DFT results

Compound & System & Theory & Shortest Zr-Ni bond length between adsorbate and surface [Å] \\
\hline
ZrCl$_4$ on clean Ni(111) & molecularly adsorbed at 1.20 per nm² & rev-vdW-DF2 & 2.27 \\